{"formula": "SrCu", "sg": "Pm-3m", "xc": "PET-OMAD-S (machine-learned potential)", "E_f [eV atom⁻¹]": 0.1}
{"formula": "zinc cyanamide", "sg": "R-3m", "xc": "HSE06", "computed minimum direct energy gap [eV]": 4.749, "median photon energy hν for optical transitions [eV]": 8.524}
{"formula": "CdZn5S6", "sg": "R3", "case": "+4.5% uniaxial strain along [11-20]", "xc": "WC", "hole eff. mass (directional harmonic avg.) [m0]": 0.427}
{"formula": "K2ZrF4Br2", "sg": "I4/mmm", "xc": "LDA", "E_f [eV atom⁻¹]": -3.1}
{"formula": "BaIrRhP₂", "sg": "I-4m2", "xc": "r2SCAN", "E_f [eV atom⁻¹]": -1.0}
{"formula": "Mg2Ga2S2Se3", "sg": "P-3m1", "xc": "PBEsol+D3(BJ)", "E_f [eV atom⁻¹]": -1.0}
{"formula": "RbCrS₂O₈", "sg": "P-3", "xc": "HSE06", "remark": "doubtful", "hole eff. mass (directional harmonic avg.) [m0]": 6.035}
{"formula": "NbSn₂Te₆", "sg": "C2/m", "xc": "LDA", "near-Fermi-level density of states (DOS, window half-width ≈ 0.2 eV) [states/eV per atom]": 0.729}
{"formula": "BaFeRhO₆", "sg": "P312", "xc": "r2SCAN", "remark": "doubtful; without LO-TO splitting", "highest optical phonon frequency at Γ [cm-1]": 670}
{"formula": "BiAlO₃", "sg": "R3m", "xc": "Hartree-Fock", "computed minimum direct energy gap [eV]": 11.16}
{"formula": "Pb5MgSe3Te3", "sg": "P3m1", "case": "on the lattice of Pb5CdSe3Te3", "xc": "r2SCAN", "computed band-gap energy [eV]": 0.8}
{"formula": "WAs", "sg": "P6₃/mmc", "xc": "AM05", "volume [Å³/atom]": 16}
{"formula": "Ti3P", "sg": "I-4", "xc": "PBEsol+DMFT", "max. long-lived d moment (PM state) [Bohr magnetons]": 0.121, "highest instantaneous on-site magnetic moment of the d electrons [Bohr magnetons]": 1.653, "quasiparticle mass renormalization": 1.178}
{"formula": "Sc₂TiO₅", "sg": "Cmcm", "case": "(001)-plane biaxial strain: +2.4%", "xc": "rigid-ion Morse (force field)", "E_strain [meV per atom]": 16.25, "average in-plane stress (tensile positive) [GPa]": 8.118}
{"formula": "ScAl₃P₄S₁₂Se₄", "sg": "P1", "xc": "HSE06", "remark": "doubtful: it includes the strain energy of another functional's geometry", "E_f [eV atom⁻¹]": -0.7}
{"formula": "weberite-type La₃NbO₇", "sg": "Pnma", "case": "(100)-plane biaxial strain: +1.2%", "xc": "HSE06", "computed minimum direct energy gap [eV]": 4.513, "hole eff. mass (directional harmonic avg.) [m0]": 2.839}
{"formula": "AgCdAsS₄", "sg": "I-4", "xc": "PBEsol", "volume [Å³/atom]": 24}
{"formula": "Ga₂AlP₃", "sg": "Cm", "case": "(010)-plane biaxial strain: +1%", "xc": "r2SCAN", "computed band-gap energy [eV]": 1.7}
{"formula": "C₈H₁₂P₄", "sg": "P-1", "case": "at a pressure of 1.5 GPa", "xc": "PET-OMAD-S+D3(BJ) (machine-learned potential)", "volume [Å³/atom]": 10}
{"formula": "Sr₂Ge₃O₈", "sg": "C2/m", "xc": "LDA", "remark": "doubtful: it includes the strain energy of another functional's geometry", "E_f [eV atom⁻¹]": -2.5}
{"formula": "BaPbAl₄Se₄Te₄", "sg": "C222", "xc": "AM05", "photon energy at which the absorption coefficient reaches 10 μm⁻¹ [eV]": 2.437, "R at 589 nm [%]": 31.16, "RI at 589 nm": 3.527, "extinction coefficient k at 589 nm": 0.045, "RI at 193 nm": 1.560, "extinction coefficient k at 193 nm": 2.055}
{"formula": "CuAg₂Sn₄", "sg": "C2/m", "xc": "optB88-vdW", "remark": "doubtful: it includes the strain energy of another functional's geometry", "E_f [eV atom⁻¹]": 0.0}
{"formula": "V₃CdN₂", "sg": "P6₃/mmc", "xc": "r2SCAN", "E_f [eV atom⁻¹]": -0.8}
{"formula": "KMg₄As₃", "sg": "P4/mmm", "xc": "optPBE-vdW", "E_f [eV atom⁻¹]": -0.7}